Simulation summary

## tetragonal Ga4Rh5Ta (110) surface in No. 123, 6.2 Å slab
r²SCAN+SOC results
vacuum work function: 4.66 eV

## monoclinic AlSc2N3 in No. 12
DFT-HSE06 results
theoretical band gap Eg: 1.51 eV